Simulation summary

trigonal HfSi₅C₅Sn (space group No. 156) by DFT (PBE) (remark: doubtful: it includes the strain energy of another functional's geometry) → ΔH_f -0.04 eV per atom
rhombohedral Sn₄GeS₃Te₂ (space group No. 160), +1% biaxial strain parallel to (0001) by DFT (PBE) → cell volume per atom 27.4 Å3/atom
BiSbTe3, sheet by DFT (PBE) → ionization potential 5.16 eV
PbAs2Ta2O9 (space group I4/mmm) by MACE-MPA-0 (machine-learned potential) → frequency of the lowest Γ-point optical mode (negative values denote imaginary frequencies) -291.1 cm-1
tetragonal PbGeO₂ (space group No. 99) by rev-vdW-DF2 (remark: without LO-TO splitting) → highest Γ-point phonon frequency 429 cm-1
tetragonal strontium zirconium ruthenium oxide Sr₂ZrRuO₆ (space group No. 123), starting from the P4mm structure by HSE06 hybrid DFT → magnetic moment 0.21 Bohr magnetons per atom
rhombohedral Ga₂TeSe (space group No. 160), +2.25% uniaxial deformation along [11̄00] by revPBE+D3 → frequency of the lowest Γ-point optical mode (negative values denote imaginary frequencies) 48.91 cm-1
tetragonal intermetallic Ca₂Au₂Pb (space group No. 127), +2% uniaxial deformation along [110] by DFT (PBE) (remark: doubtful) → E_strained − E_unstrained 2.223 meV/atom
Hf2P3I3 (space group Pm) by RPBE → calculated band gap 0.00 eV
tantalum(IV) telluride, 2D slab by PET-OMat-S (machine-learned potential) → frequency of the lowest Γ-point optical mode (negative values denote imaginary frequencies) 107.0 cm-1
Ta8C5 (space group R-3m) by SevenNet-0 (machine-learned potential) → cell volume per atom 13.2 Å3/atom
MoPdGe (space group P4/nmm) by rev-vdW-DF2 → ΔH_f -0.06 eV per atom
orthorhombic CuScOTe (space group No. 25), +3% biaxial strain parallel to (001) by DFT (PBE) → cell volume per atom 19.2 Å3/atom
tetragonal intermetallic TiTaNbRu₉ (space group No. 99), same cell size and shape as TiTaNbCo₉ by r2SCAN meta-GGA → calculated band gap 0.00 eV
rhombohedral Ga₅As₃Sb₂ (space group No. 160), +3.6% (112̄0) biaxial strain, out-of-plane dimension fixed by r2SCAN meta-GGA → E_strained − E_unstrained 29.11 meV/atom, mean in-plane stress σ_∥ (positive = tensile) 4.672 GPa
thallium indium sulfide-III, +1% biaxial strain parallel to (112̄0) by MACE-MPA-0 (machine-learned potential) (remark: without LO-TO splitting) → highest Γ-point phonon frequency 280 cm-1